Calculations on Zr2Cu3Ga4 (Cmce) with r2SCAN yield an imaginary dielectric function ε2 (interband only) at 3 eV of 15 and an imaginary dielectric function ε2 (interband only) at 5 eV of 12.
Calculations on MgIn4 (P4/mmm) with r2SCAN yield an imaginary dielectric function ε2 (interband only) at 0.5 eV of 175, an imaginary dielectric function ε2 (interband only) at 0.75 eV of 126, an imaginary dielectric function ε2 (interband only) at 1 eV of 103, an imaginary dielectric function ε2 (interband only) at 1.25 eV of 55, an imaginary dielectric function ε2 (interband only) at 1.5 eV of 29 and an imaginary dielectric function ε2 (interband only) at 2 eV of 12.
With r2SCAN, we obtain for BaSrAg2 (Fm-3m) an imaginary dielectric function ε2 (interband only) at 3 eV of 7.8 and an imaginary dielectric function ε2 (interband only) at 5 eV of 3.6.
Calculations on BaPd2P4 (I4/mmm) with r2SCAN yield an imaginary dielectric function ε2 (interband only) at 0.5 eV of 33, an imaginary dielectric function ε2 (interband only) at 0.75 eV of 18, an imaginary dielectric function ε2 (interband only) at 1 eV of 14, an imaginary dielectric function ε2 (interband only) at 1.25 eV of 15, an imaginary dielectric function ε2 (interband only) at 1.5 eV of 12 and an imaginary dielectric function ε2 (interband only) at 2 eV of 11.
With r2SCAN, we obtain for Mg3In2Sn2 (C2/m) an imaginary dielectric function ε2 (interband only) at 3 eV of 19 and an imaginary dielectric function ε2 (interband only) at 5 eV of 2.9.
With r2SCAN, we obtain for TaNi4Au (F-43m) an imaginary dielectric function ε2 (interband only) at 0.5 eV of 104, an imaginary dielectric function ε2 (interband only) at 0.75 eV of 83, an imaginary dielectric function ε2 (interband only) at 1 eV of 56, an imaginary dielectric function ε2 (interband only) at 1.25 eV of 51, an imaginary dielectric function ε2 (interband only) at 1.5 eV of 39 and an imaginary dielectric function ε2 (interband only) at 2 eV of 21.
Calculations on Mg3Co4Si4 (I-43m) with r2SCAN yield an imaginary dielectric function ε2 (interband only) at 3 eV of 15 and an imaginary dielectric function ε2 (interband only) at 5 eV of 11.
Calculations on Cs3PtP2 (C2/c) with r2SCAN+rVV10 yield an imaginary dielectric function ε2 (interband only) at 0.5 eV of 3.1, an imaginary dielectric function ε2 (interband only) at 0.75 eV of 0.64, an imaginary dielectric function ε2 (interband only) at 1 eV of 0.82, an imaginary dielectric function ε2 (interband only) at 1.25 eV of 1.7, an imaginary dielectric function ε2 (interband only) at 1.5 eV of 4.0 and an imaginary dielectric function ε2 (interband only) at 2 eV of 6.1.